Computed values

AcW2Si2C (P4/mmm)
functional: r2SCAN
shear modulus: 122 GPa
Young's modulus: 295 GPa

Mg2SnSe2I2 (R-3m)
functional: r2SCAN+rVV10
shear modulus: 16 GPa
Young's modulus: 40 GPa

wurtzite GaAs(10-10) surface (P63mc, hexagonal)
functional: r2SCAN
ionization energy: 5.09 eV
experiment: GaAs (F-43m): ionisation energy = 5.56 eV

GeSiB5(10-1) surface (C2, monoclinic)
functional: r2SCAN
surface energy: 2.23 J/m²